Simulation summary

Ga$_4$N$_3$P in R3m, (11$\bar{2}$0) facet, thickness t = 5.0 Å by BEEF-vdW → E$_{vac}$ − E$_{CBM}$ 4.62 eV
LiAuC$_2$ in P$\bar{6}$m2, (11$\bar{2}$0) facet, thickness t = 5.6 Å by HISS+SOC → E$_{vac}$ − E$_{CBM}$ 4.05 eV